r²SCAN predicts that Te substituting for Cu at the Σ5 (210)[001] symmetric tilt grain boundary in fcc Cu (one Te atom per 0.14 nm² of boundary, pulled along its normal at 0 K with the lateral lattice held, 30-site bicrystal 3.6 Å across at its narrowest with boundaries 12 Å apart, strain counted from the clean bicrystal's length, tension positive) (remark: a rearranged structure's, as it has already given way in part) has a normal stress at 24% strain of 8.1 GPa and a normal stress at 24.75% strain of 8.2 GPa.